Computed values

LiMg2Mn3O8 [R3m] by LDA => density of states within about 0.4 eV of the Fermi level 0.231 states/eV per atom, spin polarisation near the Fermi level -90.10 %, largest spin moment on one atom 2.192 μB
TiV2NbS8 [Cmm2] by LDA => density of states within about 0.4 eV of the Fermi level 0.630 states/eV per atom
WV3Se4Te4 [P3m1] by rVV10 => density of states within about 0.4 eV of the Fermi level 0.429 states/eV per atom, spin polarisation near the Fermi level -16.56 %, largest spin moment on one atom 0.891 μB
iron triantimonide skutterudite, at the lattice parameters of RhSb3 by PBEsol => density of states within about 0.4 eV of the Fermi level 0.756 states/eV per atom, spin polarisation near the Fermi level -67.10 %, shear modulus (Hill average) 43.82 GPa, Young's modulus (Hill average) 107.6 GPa, elastic constant C11 146.5 GPa, elastic constant C12 25.51 GPa
Ru11Pt [Pmm2], ε_[100] = -0.75%, uniaxial by PBE => density of states within about 0.4 eV of the Fermi level 0.904 states/eV per atom, energy relative to the unstrained cell 1.189 meV/atom, uniaxial stress, positive in tension -3.561 GPa
Ga2Al4N3Sb3 [P3m1], at 2 GPa by rVV10 => density of states within about 0.4 eV of the Fermi level 0.302 states/eV per atom
WRu3O8 [P2/m], +4.5% equibiaxial strain in (001) by r2SCAN (remark: doubtful: the average over energy may be far from the value at the Fermi level itself, and can even change the other way) => density of states within about 0.4 eV of the Fermi level 0.573 states/eV per atom
FeTaO4 (iron(III) tantalate) [P21/c] by PBEsol (remark: not the ground state) => density of states within about 0.4 eV of the Fermi level 0.404 states/eV per atom, spin polarisation near the Fermi level -56.67 %, largest spin moment on one atom 3.928 μB; vs experimental value: FeTaO4 (P42/mnm): ordered moment 2.96 μB (for Fe, 77 K)